{"compound": "interstitial H near the interface of amorphous HfO2 on amorphous In3GaZn2O8", "system": "3.6 Å into the amorphous In3GaZn2O8 from interface 2, bonded to 1 O at charge +1, bonded to 1 In at charge -1", "method": "HSE06 hybrid DFT", "remark": "one site in one model; one charge is only metastable; this method missed its lab check", "transition level above valence band of amorphous In3GaZn2O8 (+1/-1) [eV]": 3.38, "transition level below conduction band of amorphous In3GaZn2O8 (+1/-1) [eV]": -1.12, "transition level above valence band of amorphous HfO2 (+1/-1) [eV]": 3.49, "transition level below conduction band of amorphous HfO2 (+1/-1) [eV]": 2.06}
{"compound": "substitutional W on an In site with added H near the amorphous Al2O3/amorphous In3GaZn2O8 interface", "system": "d_int = 2.5 Å (in a-In3GaZn2O8, from interface #1)", "method": "TASK", "remark": "one site in one model; one charge is only metastable; the glass itself may hold the carrier; includes a wider rearrangement of the stack; its depth differs with its charge; the same calculation in HSE06 missed its lab check", "transition level above valence band of amorphous In3GaZn2O8 (+4/+2) [eV]": 2.21}